Computed values

HISS + transition-state theory with a kT/h prefactor run on a C dangling bond (backed by three Si) near the interface of SiO2 on the polar faces of 4H-SiC (model 4), 0.7 Å into the 4H-SiC from interface 2, the C face, (000-1), of 4H-SiC against SiO2, total charge 0, reaction: C• + H2 → C-H + H (remark: one path at one site in one model; the same calculation in HSE06 missed its lab check) finished: log10 of the zero-point-corrected forward rate per second (at 125 °C) = 7.9, log10 of the zero-point-corrected forward rate per second (at 400 °C) = 10.2, log10 of the zero-point-corrected reverse rate per second (at 125 °C) = 8.3, log10 of the zero-point-corrected reverse rate per second (at 400 °C) = 10.4
HSE06 + transition-state theory with a kT/h prefactor run on SiO2 on (001) silicon (model 3), Si dangling bond (backed by three Si, a centre of the Pb family) near the interface, 0.9 Å into the Si from interface 1, total charge 0, reaction: Si-H + HCl → Si-Cl + H2 (remark: one path at one site in one model; not checked against measurements) finished: log10 of the zero-point-corrected forward rate per second (at 125 °C) = 1.7, log10 of the zero-point-corrected forward rate per second (at 400 °C) = 6.5, log10 of the zero-point-corrected reverse rate per second (at 125 °C) = -8.0, log10 of the zero-point-corrected reverse rate per second (at 400 °C) = 0.8
r²SCAN+rVV10 + transition-state theory with a kT/h prefactor run on intact Si–O bond near the interface between Si4O5N2 and Si(001), 1.4 Å into the amorphous Si4O5N2 from interface 1, total charge 0, reaction: among the atoms of Si-O + HF, a step that breaks F-H and forms Si-F and O-H (remark: one path at one site in one model; a more direct path may be much lower; not checked against measurements) finished: log10 of the zero-point-corrected forward rate per second (at 125 °C) = -7.2, log10 of the zero-point-corrected forward rate per second (at 400 °C) = 1.2, log10 of the zero-point-corrected reverse rate per second (at 125 °C) = -1.0, log10 of the zero-point-corrected reverse rate per second (at 400 °C) = 4.9
r²SCAN+rVV10 + transition-state theory with a kT/h prefactor run on O-vacancy defect near the interface of an amorphous La2O3 film on amorphous SiO2, 5.9 Å into the amorphous SiO2 from interface 1, total charge 0, reaction: Si-Si + H2O → Si-OH + H-Si (remark: one path at one site in one model; not checked against measurements) finished: log10 of the zero-point-corrected forward rate per second (at 125 °C) = 0.8, log10 of the zero-point-corrected forward rate per second (at 400 °C) = 6.0, log10 of the zero-point-corrected reverse rate per second (at 125 °C) = -15.7, log10 of the zero-point-corrected reverse rate per second (at 400 °C) = -3.8
r²SCAN+rVV10 + transition-state theory with a kT/h prefactor run on N dangling bond (backed by three Ga) near the interface of Al2SiO5 on GaN(0001), 1.1 Å into the GaN from interface 2, the N face, (000-1), of GaN against Al2SiO5, total charge 0, reaction: N-H + H′2 → N-H′ + HH′ (remark: one path at one site in one model; not checked against measurements) finished: log10 of the zero-point-corrected forward rate per second (at 125 °C) = -4.9, log10 of the zero-point-corrected forward rate per second (at 400 °C) = 2.6, log10 of the zero-point-corrected reverse rate per second (at 125 °C) = -4.9, log10 of the zero-point-corrected reverse rate per second (at 400 °C) = 2.6
HISS + transition-state theory with a kT/h prefactor run on O vacancy (V_O) near the interface in Al-doped HfO2 on SiO2 on Si(001), 2.3 Å into the amorphous SiO2 from interface 2, the first interface of SiO2 with HfO2, total charge 0, reaction: Si-Si + H2 → Si-H + H-Si (remark: one path at one site in one model; an end point may not be fully relaxed; the path dips below its start; not checked against measurements) finished: log10 of the zero-point-corrected forward rate per second (at 125 °C) = -12.2, log10 of the zero-point-corrected forward rate per second (at 400 °C) = -1.7
HISS + transition-state theory with a kT/h prefactor run on near-interface oxygen vacancy at Al2O3/4H-SiC(0001), 2.9 Å into the amorphous Al2O3 from interface 1, the Si face, (0001), of 4H-SiC against Al2O3, total charge +1, reaction: H in the O vacancy → the vacancy + H on a nearby anion (remark: one path at one site in one model; not checked against measurements) finished: log10 of the zero-point-corrected forward rate per second (at 125 °C) = -17.2, log10 of the zero-point-corrected forward rate per second (at 400 °C) = -4.7, log10 of the zero-point-corrected reverse rate per second (at 125 °C) = -1.0, log10 of the zero-point-corrected reverse rate per second (at 400 °C) = 4.9
HISS + transition-state theory with a kT/h prefactor run on O vacancy near the interface of amorphous SiO2 on monolayer MoS2, 4.5 Å into the amorphous SiO2 from interface 1, total charge 0, reaction: Si-Si + H2O → Si-OH + H-Si (remark: one path at one site in one model; may include a change elsewhere in the stack; the reactants have a lower arrangement; not checked against measurements) finished: log10 of the zero-point-corrected forward rate per second (at 125 °C) = -15.4, log10 of the zero-point-corrected forward rate per second (at 400 °C) = -3.6